Formula & Space group & Case & Method & DOS near E_F (about ±0.4 eV) [states/eV per atom] & ΔE vs. the undeformed cell [meV per atom] & Applied uniaxial stress (σ > 0 for tension) [GPa] \\
\hline
Nb4TaHfN6 & No. 6 & -3.6% [010] uniaxial strain & r2SCAN & 0.268 & 24.52 & -19.99 \\